We ran ωB97M-V without VV10//ωB97X-D3(BJ) on gaseous GaMe2(SiMe3) (name: dimethyl(trimethylsilyl)gallium) (remark: not checked against measurements) and found that its average static electronic dipole polarizability is 18.5 Å³.
We ran r2SCAN meta-GGA on S substituting for Al at the coincidence interface of NiAl(110) with bcc Ta(110) (A = 0.70 nm² per solute, coincidence lattice of 2:3 surface meshes, azimuthal rotation 0°, Ta strained by 0.1% and 0.1%) (remark: this method missed its lab check; an idealized interface, with no sites tried inside the Ta; the conductor would break within itself first) and found that its Rice-Wang strengthening energy per solute atom (positive = strengthening, negative = embrittling), solute remaining on the Ta surface is -2.15 eV and its W_sep(segregated) − W_sep(clean), solute on the Ta free surface is -0.50 J/m^2.
We ran transition-state theory on optB88-vdW//r²SCAN+rVV10 on the reaction Mo(MeCp)(CO)2(NO) → Mo(MeCp)(CO)(NO)* + CO (Mo(MeCp)(CO)2(NO) = dicarbonyl(methylcyclopentadienyl)(nitrosyl)molybdenum) at a full inhibitor layer of aniline (bound by aniline + OH* → C6H6N* + H2O; 4.5 per nm²) on amorphous Al2O3 film surface with an areal OH density of 7.2/nm² (at a gas pressure of 10 Pa, in a 1.11 nm² simulation cell) (remark: not checked against measurements; a structure isn't fully relaxed; a surface atom is drawn up, over an unknown barrier; from a constrained structure, not a true saddle; one patch of a glass that a learned potential made; the slab has a lower form; with estimated vibrations) and found that its log10(k/s⁻¹) from the adsorbed state at 250 °C is -49.5.
We ran ωB97M-V//ωB97X-D3(BJ) on gaseous Mo(acac)2⁺ (quartet, cation of: bis(acetylacetonato)molybdenum) and found that its doublet-state electronic energy with respect to the quartet state is 0.51 eV.
We ran r²SCAN + Boltzmann transport on bare, step-free P-3m1 Pt2Al3(0001) surface with Al as the terminating layer ((Pt) subsurface layer 0.97 Å below the top layer as cut, p(1×1) cell) (remark: this method missed its lab check on pure metals) and found that its diffuse scattering fraction 1 - p (0 for specular scattering) is 0.085, its surface-scattering contribution to the resistivity–thickness product per surface, thick-film limit is 1.79 μΩ cm nm, its diffuse fraction (1 − p) for the unrelaxed atomic positions, 0 for mirror-like reflection is 0.081 and its surface-scattering contribution to the resistivity–thickness product per surface, thick-film limit, for fully diffuse scattering (p = 0) is 20.95 μΩ cm nm.
When the reaction Ti-O + H2 → Ti-H + H-O of one molecule with one Ti-O bond in a-TiO2 (at one 1.82 Å bond picked for a low product, with the attacked Ti bonded to 5 O, and the leaving O to 2 Ti at an angle of 146° to the bond, with the molecule beside it, before it reacts) is calculated with r²SCAN+rVV10 (remark: a learned potential made the glass; other bonds change too), the Bader effective charge of the Ti being attacked is 2.26 e, the net Bader charge on the departing O is -1.20 e, the q_Bader(attacking H of the molecule) is 0.02 e and the Bader effective charge of the H atom that undergoes transfer is -0.02 e.
We ran r²SCAN+rVV10 on HfCl4 adsorbed on a full inhibitor layer of 3-hexyne (bound by hexyne + H* → C6H11*; 2.7 per nm²) on amorphous MoO3 with 4.1 × 10¹⁴ OH/cm² (model of Mo native oxide) (slab cell with a surface area of 1.46 nm²) (remark: one patch of a glass that a learned potential made) and found that its shortest distance from the molecule's Hf to the surface's O is 2.17 Å, its height of the precursor Hf atom above the topmost heavy atom of the undisturbed layer is -0.5 Å and its adsorbate net charge from Bader analysis is -0.08 e.
When tetragonal (P42/nmc) ZrO2 with Y on 12.5% of the cation sites and Mo on 6.25% of the cation sites (stress-free, one quasi-random Zr26Y4Mo2O64 cell) is calculated with DFT (PBEsol) (remark: not checked against measurements; the tetragonal cell is distorted, and is tetragonal only on average), the mean optical dielectric constant is 5.56.